Simulation summary

rev-vdW-DF2 predicts that NH-covered Sc/Si-terminated ScSi(010) (c < a < b setting) (1.16 nm² cell) (remark: the surface itself rearranges; lies above a mixture of thinner and denser layers in rev-vdW-DF2) has an electron work function at a surface coverage of 5.2 nm⁻² of 2.97 eV and an average net Bader charge on each adsorbate at 5.2 nm^-2 of -1.33 e.